{"compound": "Ni3P", "space_group": "Pnma", "method": "r2SCAN", "resistivity times mean free path along worst axis [×10⁻¹⁶ Ω m²]": 24.7}